DFT results

Within rev-vdW-DF2, monoclinic Pt₃SSe₃Te₂ [Cm, monoclinic] is found to have a volume of 23 Å^3/atom. Within TM, hexagonal SrNbB₄ [P6/mmm, hexagonal] is found to have a volume of 11 Å^3/atom.